Relaxed structures from a DFT study of Mo on W's site in free-standing monolayer WSe2 (2H) under 2% biaxial tension

They can include metastable forms and reference structures, such as a clean host or a free molecule. Learned potentials proposed many of the starting structures, and made any amorphous part.

A slab (MoSe72W35, charge +2), relaxed in r2SCAN+rVV10:
108
Lattice="20.191 0 0 -10.0955 17.4859 0 0 0 19" pbc="T T F"
Se -0.006 1.943 7.856
Se 3.361 1.947 7.858
Se 6.734 1.939 7.856
Se 10.089 1.94 7.856
Se 13.461 1.949 7.855
Se 16.834 1.938 7.857
Se -1.683 4.866 7.856
Se 1.688 4.857 7.855
Se 5.041 4.853 7.856
Se 8.412 4.863 7.856
Se 11.783 4.853 7.855
Se 15.138 4.853 7.855
Se -3.36 7.769 7.855
Se -0.006 7.769 7.855
Se 3.365 7.778 7.856
Se 6.735 7.768 7.856
Se 10.089 7.768 7.856
Se 13.46 7.778 7.856
Se -5.054 10.682 7.856
Se -1.683 10.692 7.855
Se 1.687 10.682 7.855
Se 5.041 10.682 7.855
Se 8.413 10.693 7.855
Se 11.783 10.683 7.855
Se -6.728 13.605 7.855
Se -3.359 13.596 7.855
Se -0.007 13.597 7.855
Se 3.363 13.606 7.855
Se 6.733 13.595 7.855
Se 10.089 13.601 7.857
Se -8.403 16.508 7.857
Se -5.052 16.509 7.855
Se -1.683 16.52 7.855
Se 1.687 16.511 7.855
Se 5.04 16.51 7.856
Se 8.41 16.518 7.856
W 3.366 0.005 9.5
W 13.458 0.011 9.5
W -1.678 2.927 9.5
W 1.666 2.912 9.5
W 5.056 2.907 9.5
W 8.411 2.925 9.5
W 11.768 2.908 9.5
W 15.154 2.907 9.5
W 0.01 5.825 9.5
W 3.365 5.841 9.5
W 6.718 5.822 9.5
W 10.105 5.822 9.5
W 13.46 5.84 9.5
W 16.814 5.824 9.5
W -5.038 8.737 9.5
W 1.671 8.738 9.5
W 5.058 8.737 9.5
W 11.767 8.737 9.5
W -1.683 8.755 9.5
W 8.412 8.755 9.5
W -6.73 11.669 9.5
W -3.376 11.651 9.5
W 0.01 11.651 9.5
W 3.364 11.669 9.5
W 6.719 11.65 9.5
W 10.105 11.653 9.5
W -5.036 14.564 9.5
W -1.683 14.583 9.5
W 1.671 14.565 9.5
W 5.055 14.564 9.499
W 8.406 14.586 9.5
W 11.774 14.567 9.5
Mo -10.087 17.48 9.5
W -3.376 17.479 9.5
W 0.01 17.48 9.5
W 6.721 17.475 9.499
Se -0.006 1.943 11.144
Se 3.361 1.947 11.142
Se 6.734 1.939 11.144
Se 10.089 1.939 11.144
Se 13.461 1.949 11.144
Se 16.834 1.937 11.142
Se -1.683 4.866 11.144
Se 1.688 4.857 11.145
Se 5.041 4.853 11.144
Se 8.412 4.863 11.144
Se 11.783 4.853 11.144
Se 15.138 4.853 11.144
Se -3.36 7.769 11.145
Se -0.006 7.769 11.145
Se 3.365 7.779 11.144
Se 6.735 7.768 11.144
Se 10.089 7.768 11.144
Se 13.46 7.778 11.144
Se -5.054 10.682 11.144
Se -1.683 10.692 11.144
Se 1.687 10.683 11.145
Se 5.041 10.682 11.144
Se 8.413 10.693 11.144
Se 11.782 10.683 11.144
Se -6.728 13.605 11.145
Se -3.359 13.596 11.145
Se -0.006 13.597 11.144
Se 3.363 13.606 11.144
Se 6.732 13.595 11.144
Se 10.089 13.601 11.142
Se -8.404 16.508 11.143
Se -5.052 16.509 11.145
Se -1.683 16.52 11.144
Se 1.687 16.511 11.144
Se 5.04 16.51 11.143
Se 8.409 16.518 11.144

A slab (MoSe72W35, charge +1, net moment 1 μB), relaxed in r2SCAN+rVV10:
108
Lattice="20.191 0 0 -10.0955 17.4859 0 0 0 19" pbc="T T F"
Se -0.003 1.944 7.857
Se 3.361 1.943 7.857
Se 6.732 1.941 7.855
Se 10.093 1.941 7.856
Se 13.462 1.945 7.857
Se 16.832 1.938 7.86
Se -1.683 4.862 7.857
Se 1.684 4.857 7.855
Se 5.044 4.855 7.855
Se 8.413 4.86 7.855
Se 11.781 4.855 7.856
Se 15.141 4.854 7.857
Se -3.363 7.77 7.856
Se -0.003 7.771 7.855
Se 3.365 7.775 7.856
Se 6.733 7.77 7.856
Se 10.093 7.77 7.856
Se 13.46 7.774 7.856
Se -5.051 10.684 7.856
Se -1.682 10.689 7.856
Se 1.686 10.684 7.856
Se 5.045 10.684 7.856
Se 8.413 10.691 7.856
Se 11.78 10.685 7.856
Se -6.727 13.602 7.855
Se -3.361 13.598 7.855
Se -0.002 13.598 7.856
Se 3.365 13.603 7.857
Se 6.73 13.598 7.857
Se 10.093 13.604 7.859
Se -8.407 16.51 7.857
Se -5.048 16.51 7.854
Se -1.681 16.517 7.855
Se 1.685 16.512 7.857
Se 5.043 16.512 7.859
Se 8.409 16.516 7.859
W 13.458 0.005 9.502
W -1.677 2.92 9.5
W 1.673 2.914 9.499
W 5.05 2.911 9.498
W 8.412 2.919 9.499
W 11.775 2.912 9.5
W 15.149 2.911 9.501
W 0.004 5.829 9.5
W 3.365 5.833 9.499
W 6.725 5.825 9.498
W 10.1 5.826 9.499
W 13.461 5.833 9.5
W 16.821 5.828 9.5
W -5.044 8.741 9.499
W -1.683 8.748 9.499
W 1.678 8.74 9.499
W 5.052 8.741 9.499
W 8.413 8.749 9.499
W 11.773 8.741 9.499
W -6.73 11.661 9.499
W -3.369 11.654 9.499
W 0.004 11.654 9.5
W 3.365 11.662 9.5
W 6.726 11.655 9.501
W 10.099 11.657 9.5
W -8.411 14.572 9.5
W -5.042 14.568 9.499
W -1.682 14.576 9.499
W 1.678 14.569 9.5
W 5.05 14.568 9.502
W 8.408 14.579 9.502
Mo -10.092 17.483 9.501
W -6.73 17.483 9.498
W -3.368 17.483 9.498
W 0.004 17.483 9.5
W 6.727 17.478 9.502
Se -0.002 1.944 11.143
Se 3.362 1.943 11.14
Se 6.731 1.941 11.142
Se 10.092 1.942 11.143
Se 13.461 1.946 11.144
Se 16.832 1.94 11.143
Se -1.682 4.863 11.143
Se 1.685 4.857 11.143
Se 5.044 4.854 11.142
Se 8.412 4.86 11.142
Se 11.781 4.855 11.143
Se 15.141 4.856 11.144
Se -3.363 7.771 11.143
Se -0.003 7.771 11.144
Se 3.365 7.774 11.143
Se 6.733 7.769 11.142
Se 10.092 7.77 11.143
Se 13.46 7.775 11.143
Se -5.05 10.684 11.143
Se -1.683 10.689 11.143
Se 1.685 10.683 11.143
Se 5.045 10.683 11.144
Se 8.413 10.69 11.144
Se 11.78 10.685 11.143
Se -6.727 13.602 11.143
Se -3.361 13.598 11.143
Se -0.003 13.598 11.143
Se 3.364 13.602 11.145
Se 6.73 13.597 11.145
Se 10.093 13.603 11.142
Se -8.405 16.51 11.142
Se -5.048 16.511 11.143
Se -1.682 16.517 11.143
Se 1.684 16.512 11.145
Se 5.042 16.512 11.146
Se 8.41 16.516 11.144

A slab (MoSe72W35), relaxed in r2SCAN+rVV10:
108
Lattice="20.191 0 0 -10.0955 17.4859 0 0 0 19" pbc="T T F"
Se 0.001 1.947 7.859
Se 3.362 1.94 7.86
Se 6.73 1.942 7.858
Se 10.096 1.943 7.858
Se 13.462 1.943 7.858
Se 16.83 1.94 7.86
Se -1.682 4.86 7.858
Se 1.683 4.86 7.858
Se 5.048 4.856 7.858
Se 8.413 4.857 7.858
Se 11.778 4.857 7.858
Se 15.144 4.856 7.858
Se -3.365 7.772 7.858
Se 0 7.773 7.857
Se 3.366 7.772 7.858
Se 6.731 7.771 7.858
Se 10.096 7.771 7.858
Se 13.461 7.771 7.858
Se -5.047 10.685 7.858
Se -1.682 10.685 7.858
Se 1.683 10.685 7.858
Se 5.048 10.685 7.858
Se 8.414 10.686 7.858
Se 11.778 10.686 7.858
Se -6.727 13.598 7.858
Se -3.363 13.599 7.858
Se 0.001 13.599 7.858
Se 3.364 13.599 7.857
Se 6.728 13.598 7.858
Se 10.096 13.604 7.86
Se -8.408 16.511 7.859
Se -5.044 16.512 7.858
Se -1.681 16.514 7.858
Se 1.682 16.514 7.858
Se 5.045 16.512 7.858
Se 8.41 16.512 7.859
Mo 0.001 0 9.5
W 6.732 -0.001 9.5
W 10.096 0 9.5
W 13.46 0 9.5
W -1.677 2.917 9.5
W 1.678 2.917 9.5
W 5.047 2.913 9.5
W 8.413 2.914 9.5
W 11.779 2.914 9.5
W 15.145 2.913 9.5
W -3.366 5.829 9.5
W 0 5.831 9.5
W 3.367 5.83 9.5
W 6.73 5.828 9.5
W 10.096 5.828 9.5
W 13.461 5.828 9.5
W -5.047 8.743 9.5
W -1.682 8.743 9.5
W 1.683 8.743 9.5
W 5.048 8.743 9.5
W 8.414 8.743 9.5
W 11.778 8.743 9.5
W -6.729 11.655 9.5
W -3.364 11.656 9.5
W 0 11.657 9.5
W 3.365 11.656 9.5
W 6.73 11.655 9.5
W 10.096 11.659 9.5
W -8.407 14.573 9.5
W -5.044 14.569 9.5
W -1.681 14.571 9.5
W 1.683 14.571 9.5
W 5.046 14.57 9.5
W 8.408 14.574 9.5
W -6.729 17.479 9.5
W 6.73 17.48 9.5
Se 0 1.947 11.141
Se 3.362 1.94 11.14
Se 6.73 1.942 11.142
Se 10.096 1.943 11.142
Se 13.462 1.942 11.142
Se 16.83 1.94 11.14
Se -1.682 4.86 11.142
Se 1.683 4.86 11.142
Se 5.048 4.856 11.142
Se 8.413 4.857 11.142
Se 11.779 4.857 11.142
Se 15.144 4.856 11.142
Se -3.365 7.772 11.142
Se 0 7.773 11.143
Se 3.366 7.772 11.142
Se 6.731 7.771 11.142
Se 10.096 7.771 11.142
Se 13.461 7.771 11.142
Se -5.047 10.685 11.143
Se -1.682 10.685 11.142
Se 1.683 10.685 11.142
Se 5.047 10.685 11.142
Se 8.414 10.686 11.142
Se 11.778 10.686 11.142
Se -6.727 13.598 11.142
Se -3.363 13.599 11.143
Se 0.001 13.599 11.142
Se 3.364 13.599 11.143
Se 6.728 13.598 11.142
Se 10.096 13.604 11.14
Se -8.408 16.512 11.141
Se -5.044 16.512 11.143
Se -1.681 16.514 11.142
Se 1.682 16.514 11.142
Se 5.045 16.512 11.142
Se 8.41 16.512 11.141

A slab (MoSe72W35), relaxed in HSE06:
108
Lattice="20.1177 0 0 -10.0589 17.4225 0 0 0 19" pbc="T T F"
Se 0.001 1.936 7.865
Se 3.35 1.933 7.866
Se 6.704 1.936 7.864
Se 10.058 1.936 7.862
Se 13.412 1.936 7.86
Se 16.769 1.934 7.862
Se -1.676 4.842 7.862
Se 1.676 4.841 7.863
Se 5.028 4.838 7.863
Se 8.381 4.839 7.863
Se 11.734 4.84 7.861
Se 15.088 4.839 7.86
Se -3.353 7.744 7.861
Se 0 7.745 7.862
Se 3.353 7.743 7.863
Se 6.705 7.743 7.863
Se 10.058 7.744 7.862
Se 13.411 7.744 7.861
Se -5.029 10.647 7.862
Se -1.676 10.647 7.862
Se 1.677 10.647 7.862
Se 5.029 10.647 7.862
Se 8.382 10.648 7.863
Se 11.734 10.648 7.863
Se -6.703 13.549 7.863
Se -3.351 13.55 7.862
Se 3.352 13.55 7.861
Se 0 13.55 7.862
Se 6.705 13.55 7.862
Se 10.06 13.555 7.864
Se -8.38 16.453 7.866
Se -5.027 16.453 7.864
Se -1.676 16.454 7.863
Se 1.676 16.454 7.861
Se 5.028 16.453 7.86
Se 8.385 16.455 7.864
Mo 0.001 0 9.5
W 6.708 0 9.502
W 10.059 0 9.5
W 13.412 0 9.498
W -1.671 2.905 9.499
W 1.671 2.905 9.501
W 5.027 2.903 9.502
W 8.382 2.904 9.501
W 11.736 2.904 9.499
W 15.09 2.903 9.498
W -3.354 5.808 9.499
W -0.001 5.81 9.5
W 3.353 5.808 9.501
W 6.705 5.807 9.501
W 10.058 5.808 9.5
W 13.412 5.807 9.499
W -5.03 8.711 9.499
W -1.676 8.711 9.5
W 1.676 8.711 9.501
W 5.029 8.711 9.501
W 8.382 8.712 9.501
W 11.734 8.711 9.5
W -6.705 11.613 9.501
W -3.352 11.614 9.501
W 0 11.615 9.5
W 3.353 11.615 9.5
W 6.705 11.614 9.5
W 10.058 11.618 9.501
W -8.378 14.521 9.502
W -5.027 14.517 9.502
W -1.675 14.518 9.501
W 1.677 14.518 9.5
W 5.027 14.518 9.499
W 8.38 14.523 9.5
W -6.706 17.416 9.503
W 6.708 17.417 9.498
Se -0.001 1.935 11.136
Se 3.349 1.933 11.139
Se 6.705 1.936 11.14
Se 10.06 1.936 11.138
Se 13.413 1.936 11.136
Se 16.768 1.933 11.134
Se -1.677 4.842 11.138
Se 1.675 4.841 11.139
Se 5.028 4.839 11.14
Se 8.382 4.84 11.139
Se 11.735 4.839 11.137
Se 15.088 4.838 11.137
Se -3.354 7.743 11.138
Se 0 7.744 11.139
Se 3.353 7.744 11.139
Se 6.706 7.743 11.139
Se 10.059 7.743 11.138
Se 13.411 7.743 11.137
Se -5.029 10.646 11.139
Se -1.676 10.646 11.139
Se 1.677 10.647 11.139
Se 5.029 10.647 11.139
Se 8.382 10.648 11.139
Se 11.734 10.648 11.138
Se -6.703 13.549 11.14
Se -3.351 13.549 11.14
Se 0.001 13.55 11.139
Se 3.353 13.551 11.138
Se 6.704 13.551 11.137
Se 10.059 13.555 11.138
Se -8.382 16.454 11.137
Se -5.026 16.452 11.14
Se -1.674 16.454 11.139
Se 1.677 16.455 11.137
Se 5.029 16.454 11.136
Se 8.383 16.455 11.134

A slab (MoSe72W35, charge -1, net moment 1 μB), relaxed in r2SCAN+rVV10:
108
Lattice="20.191 0 0 -10.0955 17.4859 0 0 0 19" pbc="T T F"
Se 0 1.948 7.864
Se 3.363 1.941 7.86
Se 6.731 1.942 7.86
Se 10.096 1.943 7.86
Se 13.461 1.942 7.862
Se 16.828 1.941 7.862
Se -1.683 4.86 7.86
Se 1.682 4.86 7.86
Se 5.047 4.857 7.86
Se 8.413 4.857 7.859
Se 11.778 4.857 7.86
Se 15.143 4.857 7.861
Se -3.365 7.772 7.86
Se 0 7.774 7.859
Se 3.365 7.772 7.86
Se 6.731 7.771 7.859
Se 10.095 7.772 7.859
Se 13.46 7.771 7.86
Se -5.046 10.685 7.859
Se -1.682 10.685 7.859
Se 1.683 10.686 7.86
Se 5.047 10.686 7.86
Se 8.412 10.686 7.861
Se 11.778 10.686 7.861
Se -6.727 13.597 7.86
Se -3.362 13.598 7.859
Se 0.001 13.6 7.86
Se 3.364 13.599 7.86
Se 6.728 13.599 7.862
Se 10.096 13.603 7.86
Se -8.408 16.511 7.863
Se -5.044 16.512 7.859
Se -1.681 16.513 7.86
Se 1.683 16.514 7.861
Se 5.045 16.513 7.862
Se 8.408 16.512 7.865
Mo 0.001 0 9.5
W 6.733 -0.001 9.499
W 10.096 0 9.5
W 13.459 -0.001 9.501
W -1.681 2.918 9.5
W 1.683 2.918 9.499
W 5.046 2.913 9.499
W 8.413 2.914 9.499
W 11.778 2.914 9.5
W 15.145 2.913 9.5
W -3.366 5.831 9.499
W 0 5.833 9.499
W 3.365 5.83 9.499
W 6.73 5.829 9.499
W 10.095 5.828 9.499
W 13.46 5.829 9.499
W -5.048 8.743 9.499
W -1.682 8.744 9.499
W 1.682 8.743 9.499
W 5.048 8.743 9.499
W 8.413 8.742 9.499
W 11.777 8.742 9.499
W -6.728 11.655 9.499
W -3.364 11.656 9.499
W 0.001 11.657 9.499
W 3.364 11.657 9.5
W 6.728 11.656 9.5
W 10.095 11.66 9.499
W -8.409 14.569 9.499
W -5.043 14.569 9.499
W -1.681 14.57 9.499
W 1.682 14.57 9.5
W 5.044 14.57 9.501
W 8.411 14.569 9.501
W -6.726 17.483 9.499
W 6.727 17.483 9.502
Se 0.001 1.948 11.136
Se 3.364 1.941 11.138
Se 6.73 1.942 11.137
Se 10.095 1.943 11.139
Se 13.46 1.943 11.139
Se 16.829 1.942 11.14
Se -1.683 4.861 11.139
Se 1.683 4.86 11.138
Se 5.047 4.857 11.137
Se 8.412 4.857 11.138
Se 11.778 4.857 11.139
Se 15.143 4.858 11.139
Se -3.365 7.773 11.139
Se 0 7.774 11.139
Se 3.365 7.772 11.139
Se 6.731 7.771 11.138
Se 10.095 7.772 11.139
Se 13.46 7.771 11.139
Se -5.046 10.685 11.139
Se -1.682 10.685 11.139
Se 1.683 10.685 11.139
Se 5.047 10.685 11.139
Se 8.413 10.685 11.138
Se 11.778 10.686 11.138
Se -6.726 13.597 11.138
Se -3.362 13.598 11.139
Se 0.001 13.599 11.139
Se 3.363 13.598 11.14
Se 6.728 13.598 11.14
Se 10.097 13.602 11.14
Se -8.406 16.511 11.136
Se -5.044 16.512 11.138
Se -1.681 16.513 11.139
Se 1.682 16.513 11.14
Se 5.044 16.513 11.141
Se 8.41 16.511 11.137

A slab (MoSe72W35, charge -2, net moment 2 μB), relaxed in r2SCAN+rVV10:
108
Lattice="20.191 0 0 -10.0955 17.4859 0 0 0 19" pbc="T T F"
Se -0.001 1.942 7.866
Se 3.362 1.936 7.862
Se 6.73 1.939 7.863
Se 10.096 1.939 7.863
Se 13.462 1.938 7.865
Se 16.828 1.936 7.864
Se -1.682 4.856 7.863
Se 1.682 4.856 7.862
Se 5.047 4.853 7.863
Se 8.413 4.853 7.863
Se 11.779 4.853 7.864
Se 15.144 4.852 7.864
Se -3.365 7.768 7.863
Se 0 7.77 7.862
Se 3.365 7.769 7.862
Se 6.73 7.768 7.863
Se 10.096 7.768 7.863
Se 13.461 7.767 7.863
Se -5.046 10.681 7.863
Se -1.682 10.682 7.863
Se 1.682 10.682 7.863
Se 5.046 10.681 7.863
Se 8.413 10.682 7.864
Se 11.778 10.682 7.864
Se -6.726 13.593 7.863
Se -3.363 13.595 7.862
Se 0 13.596 7.863
Se 3.363 13.595 7.863
Se 6.726 13.594 7.864
Se 10.095 13.597 7.863
Se -8.408 16.506 7.865
Se -5.044 16.508 7.863
Se -1.681 16.51 7.863
Se 1.682 16.51 7.864
Se 5.044 16.508 7.864
Se 8.407 16.506 7.866
W -1.682 2.913 9.5
W 1.682 2.913 9.499
W 5.044 2.908 9.499
W 8.413 2.91 9.499
W 11.778 2.91 9.5
W 15.147 2.908 9.5
W -3.365 5.826 9.5
W 0 5.829 9.499
W 3.365 5.826 9.499
W 6.73 5.825 9.499
W 10.096 5.825 9.5
W 13.461 5.825 9.5
W -1.681 8.74 9.5
W 1.682 8.74 9.499
W 5.048 8.738 9.499
W 8.413 8.738 9.5
W 11.779 8.738 9.5
W 15.144 8.738 9.5
W -6.728 11.652 9.5
W -3.363 11.653 9.5
W 0 11.654 9.5
W 3.363 11.653 9.5
W 6.728 11.652 9.5
W 10.096 11.656 9.5
W -8.41 14.564 9.5
W -5.043 14.565 9.5
W -1.682 14.567 9.5
W 1.682 14.567 9.501
W 5.043 14.565 9.501
W 8.41 14.564 9.5
W -6.727 17.479 9.499
W -3.364 17.481 9.499
W 0 17.483 9.5
W 3.363 17.481 9.501
W 6.727 17.479 9.5
Mo 10.096 17.479 9.499
Se 0 1.942 11.132
Se 3.362 1.936 11.135
Se 6.729 1.939 11.135
Se 10.095 1.94 11.137
Se 13.462 1.939 11.137
Se 16.829 1.936 11.136
Se -1.682 4.856 11.136
Se 1.682 4.856 11.135
Se 5.047 4.852 11.135
Se 8.412 4.853 11.136
Se 11.778 4.853 11.137
Se 15.145 4.853 11.136
Se -3.364 7.768 11.137
Se 0 7.769 11.137
Se 3.365 7.768 11.136
Se 6.73 7.767 11.136
Se 10.096 7.767 11.136
Se 13.461 7.767 11.137
Se -5.046 10.681 11.137
Se -1.682 10.682 11.137
Se 1.682 10.682 11.137
Se 5.046 10.681 11.137
Se 8.413 10.682 11.136
Se 11.778 10.682 11.136
Se -6.726 13.594 11.136
Se -3.363 13.595 11.137
Se 0 13.596 11.137
Se 3.362 13.595 11.138
Se 6.727 13.593 11.137
Se 10.096 13.598 11.136
Se -8.408 16.506 11.133
Se -5.045 16.508 11.136
Se -1.682 16.511 11.137
Se 1.681 16.51 11.137
Se 5.044 16.508 11.137
Se 8.408 16.506 11.134

A slab (MoSe72W35, charge -2, net moment 2 μB), relaxed in r2SCAN+rVV10:
108
Lattice="20.191 0 0 -10.0955 17.4859 0 0 0 19" pbc="T T F"
Se 0 1.949 7.867
Se 3.363 1.942 7.864
Se 6.73 1.944 7.864
Se 10.096 1.944 7.863
Se 13.462 1.943 7.864
Se 16.829 1.942 7.863
Se -1.682 4.862 7.864
Se 1.683 4.862 7.864
Se 5.047 4.858 7.864
Se 8.413 4.858 7.864
Se 11.779 4.858 7.863
Se 15.144 4.857 7.864
Se -3.365 7.774 7.863
Se 0.001 7.775 7.862
Se 3.366 7.773 7.863
Se 6.731 7.772 7.863
Se 10.096 7.772 7.863
Se 13.461 7.772 7.863
Se -5.046 10.686 7.863
Se -1.682 10.687 7.863
Se 1.682 10.687 7.863
Se 5.047 10.686 7.863
Se 8.413 10.687 7.864
Se 11.778 10.687 7.864
Se -6.727 13.599 7.864
Se -3.363 13.6 7.863
Se 0 13.601 7.863
Se 3.364 13.6 7.862
Se 6.727 13.599 7.864
Se 10.095 13.604 7.864
Se -8.408 16.513 7.867
Se -5.045 16.513 7.863
Se -1.681 16.515 7.863
Se 1.682 16.515 7.863
Se 5.045 16.513 7.864
Se 8.409 16.512 7.867
Mo 0 0.001 9.501
W 3.369 -0.001 9.5
W 6.732 0 9.5
W 10.096 0.001 9.5
W 13.46 0 9.5
W 16.823 -0.001 9.5
W -1.682 2.919 9.5
W 1.683 2.919 9.5
W 5.045 2.914 9.5
W 8.413 2.915 9.5
W 11.778 2.915 9.5
W 15.147 2.913 9.5
W -3.365 5.832 9.5
W 0.001 5.835 9.5
W 3.366 5.831 9.5
W 6.73 5.83 9.5
W 10.096 5.83 9.5
W 13.461 5.83 9.5
W -5.048 8.744 9.5
W -1.682 8.745 9.5
W 1.682 8.745 9.5
W 5.048 8.744 9.5
W 8.413 8.743 9.5
W 11.778 8.743 9.5
W -6.728 11.657 9.5
W -3.364 11.658 9.5
W 0 11.658 9.5
W 3.364 11.658 9.5
W 6.729 11.656 9.5
W 10.096 11.661 9.5
W -8.41 14.57 9.5
W -5.044 14.57 9.5
W -1.682 14.571 9.5
W 1.682 14.571 9.5
W 5.044 14.57 9.5
W 8.41 14.57 9.5
Se 0 1.949 11.134
Se 3.363 1.942 11.137
Se 6.73 1.943 11.136
Se 10.096 1.944 11.137
Se 13.462 1.943 11.136
Se 16.829 1.942 11.137
Se -1.682 4.862 11.136
Se 1.683 4.862 11.137
Se 5.048 4.857 11.137
Se 8.413 4.858 11.136
Se 11.779 4.858 11.136
Se 15.144 4.858 11.136
Se -3.365 7.774 11.137
Se 0 7.775 11.138
Se 3.365 7.774 11.137
Se 6.731 7.772 11.137
Se 10.096 7.772 11.137
Se 13.461 7.772 11.137
Se -5.046 10.686 11.137
Se -1.682 10.687 11.137
Se 1.682 10.687 11.137
Se 5.047 10.686 11.137
Se 8.413 10.687 11.136
Se 11.778 10.687 11.136
Se -6.727 13.599 11.137
Se -3.363 13.6 11.137
Se 0 13.601 11.137
Se 3.363 13.6 11.137
Se 6.727 13.599 11.137
Se 10.095 13.604 11.137
Se -8.408 16.513 11.134
Se -5.044 16.513 11.137
Se -1.681 16.515 11.137
Se 1.682 16.515 11.136
Se 5.045 16.513 11.136
Se 8.408 16.512 11.134

A slab (MoSe72W35), relaxed in rev-vdW-DF2:
108
Lattice="20.2228 0 0 -10.1114 17.5135 0 0 0 19" pbc="T T F"
Se 3.367 1.944 7.845
Se 6.74 1.946 7.843
Se 10.111 1.946 7.843
Se 13.483 1.946 7.843
Se 16.856 1.944 7.845
Se 0 1.95 7.844
Se -1.685 4.868 7.842
Se 1.685 4.868 7.842
Se 5.055 4.864 7.843
Se 8.426 4.865 7.843
Se 11.797 4.865 7.843
Se 15.167 4.864 7.842
Se -3.371 7.785 7.842
Se 0 7.785 7.842
Se 3.371 7.785 7.842
Se 6.741 7.784 7.843
Se 10.111 7.784 7.843
Se 13.481 7.784 7.843
Se -5.055 10.702 7.842
Se -1.685 10.703 7.842
Se 1.685 10.703 7.842
Se 5.055 10.702 7.842
Se 8.427 10.703 7.843
Se 11.796 10.703 7.843
Se -6.738 13.62 7.843
Se -3.369 13.621 7.842
Se 0 13.621 7.842
Se 3.369 13.621 7.842
Se 6.738 13.62 7.842
Se 10.112 13.626 7.845
Se -8.422 16.538 7.844
Se -5.053 16.538 7.842
Se -1.684 16.54 7.842
Se 1.685 16.54 7.842
Se 5.053 16.539 7.842
Se 8.423 16.538 7.844
Mo 0.001 0 9.5
W 6.743 0 9.5
W 10.111 0 9.5
W 13.481 0 9.5
W -1.681 2.922 9.5
W 1.68 2.922 9.5
W 5.054 2.918 9.5
W 8.426 2.919 9.5
W 11.797 2.919 9.5
W 15.169 2.918 9.5
W -3.371 5.839 9.5
W 0 5.841 9.5
W 3.371 5.839 9.5
W 6.74 5.838 9.5
W 10.111 5.838 9.5
W 13.482 5.837 9.5
W -5.056 8.757 9.5
W -1.685 8.757 9.5
W 1.685 8.757 9.5
W 5.056 8.757 9.5
W 8.426 8.757 9.5
W 11.796 8.757 9.5
W -6.74 11.674 9.5
W -3.37 11.675 9.5
W 0 11.676 9.5
W 3.37 11.675 9.5
W 6.74 11.674 9.5
W 10.111 11.678 9.5
W -8.421 14.597 9.5
W -5.053 14.593 9.5
W -1.685 14.594 9.5
W 1.685 14.594 9.5
W 5.053 14.593 9.5
W 8.421 14.597 9.5
W -6.74 17.507 9.5
W 6.74 17.508 9.5
Se 3.367 1.944 11.156
Se 6.74 1.946 11.157
Se 10.111 1.946 11.158
Se 13.483 1.946 11.157
Se 16.856 1.944 11.155
Se 0 1.95 11.156
Se -1.685 4.868 11.157
Se 1.685 4.868 11.157
Se 5.055 4.864 11.158
Se 8.426 4.865 11.158
Se 11.797 4.865 11.157
Se 15.167 4.864 11.158
Se -3.371 7.784 11.158
Se 0 7.785 11.158
Se 3.37 7.785 11.158
Se 6.741 7.784 11.157
Se 10.111 7.784 11.158
Se 13.482 7.784 11.157
Se -5.055 10.702 11.158
Se -1.685 10.703 11.158
Se 1.685 10.703 11.158
Se 5.055 10.702 11.158
Se 8.426 10.703 11.158
Se 11.796 10.703 11.158
Se -6.738 13.62 11.158
Se -3.369 13.621 11.158
Se 0 13.621 11.158
Se 3.369 13.621 11.158
Se 6.738 13.62 11.158
Se 10.111 13.626 11.156
Se -8.422 16.538 11.157
Se -5.053 16.538 11.158
Se -1.684 16.54 11.158
Se 1.685 16.54 11.158
Se 5.053 16.539 11.158
Se 8.423 16.538 11.156
